{"compound": "B2O6ThZn", "space_group": "P-421m", "method": "LDA", "formation enthalpy [eV atom⁻¹]": -2.9}